Ta_Hf in YAgHfS4 (Imma) (25% Ta-doped) was studied in DFT-r2SCAN, where its unit cell dimension a equals 7.447 angstrom, its b lattice parameter equals 7.919 angstrom, its c lattice constant equals 10.97 angstrom, its ⟨dNN⟩ (dopant site, 6-fold coordination) equals 2.492 angstrom and its change in cell volume per atom equals -1.371 %.
Within PBEsol+DMFT, Sc_Hf in CrHfAs2 (P-3m1) (1 out of 8) is found to have a largest long-lived d-shell local moment in the paramagnetic state of 3.264 Bohr magnetons and a largest instantaneous d-shell magnetic moment of 3.517 Bohr magnetons.